Computed values

crystal  space group  system  method  remark  result  measured
MoIr  P4/mmm  -  r2SCAN  -  mean E_vac for a set of vacancies 3.11 eV  -
GeTeS  P21/c  -  r²SCAN+rVV10  -  density 4.32 g/cm³; decomposition energy (negative if stable) 42 meV per atom; crystal binding energy relative to isolated atoms 3.39 eV atom⁻¹  GeTeS (β): density = 4.7 g/cm³ (after shock compression)
K3TaTe4  I-43m  -  r²SCAN+rVV10  -  cell volume per atom 38 Å³/atom  -
Sc3AsTe  Pnma  -  r2SCAN  -  weighted surface energy γ̄ (Wulff shape) 0.99 J/m²; percentage of total facet area from the dominant form in the equilibrium morphology 28 %; flatness of the Wulff polyhedron 1.15; elongation of the equilibrium crystal habit 1.05; sphericity of the equilibrium crystal shape 0.94; nanoparticle formation energy (size 5 nm) -1.047 eV atom⁻¹  -
In3AsSe3  Cm  -  HSE06  -  computed E_gap 0.9 eV  -
Pt2GaO6  P42/mnm  -  PBEsol  -  G 92 GPa; Young modulus 245 GPa  -
Y2Co3GaO8  P-1  -  r²SCAN, for its lowest face  -  specific surface energy 0.90 J/m²; WF 5.09 eV  -
Rb2Ge2O3  I213  -  r2SCAN  -  computed direct gap E_g^dir 2.07 eV  -
GeSeS  P21/c  -  r²SCAN+rVV10  -  formation enthalpy -0.3 eV atom⁻¹  -
BaCa2H6  P-62m  (10-11) facet  r2SCAN  -  surface energy σ 0.4 J/m²  -
LiScTe2  Fd-3m  -  r2SCAN  -  formation enthalpy -1.4 eV atom⁻¹  -
Rb2CaCdF6  Pmc21  -  r2SCAN  -  magnetization M 0.0 μ_B/atom  -
IrPd3Pt4Si4  P-43m  -  OFR2  -  density 12.90 g/cm³; electronic DOS g(E_F) 0.36 per eV per atom  -
brookite (titania)  -  -  r2SCAN  -  compression modulus 215 GPa  TiO2 (rutile, P42/mnm): bulk modulus = 217.1 GPa (adiabatic)
TiNbMoAl3Si3  Fdd2  -  r2SCAN  -  formation enthalpy -0.4 eV atom⁻¹  -
Na2Mg2NiGa4Al18Ti2O41  R3m  -  r2SCAN  -  cell volume per atom 10 Å³/atom  -
Ca2YAgAsBr5  P3m1  -  r²SCAN+rVV10  -  formation enthalpy -1.8 eV atom⁻¹  -
CaZn(SO4)2  C2/m  -  HSE06  -  magnetization M 0.0 μ_B/atom  -
PbSc11Ga4O24  P1  -  HSE06  -  magnetization M 0.0 μ_B/atom  -
InVI3  P63/mmc  -  r²SCAN+rVV10  -  computed E_gap 1.6 eV  -
orthorhombic perovskite NdVO3  -  -  r2SCAN  -  formation enthalpy -3.2 eV atom⁻¹  -
Sc3Pt  P63/mmc  (10-10) facet  r2SCAN  perhaps lowered by a distortion  surface energy σ 1.2 J/m²  -
KYNb3Cl13  P3  -  r²SCAN+rVV10  -  formation enthalpy -2.0 eV atom⁻¹  -
AlTaN2  P63/mmc  -  r2SCAN  -  compression modulus 319 GPa  -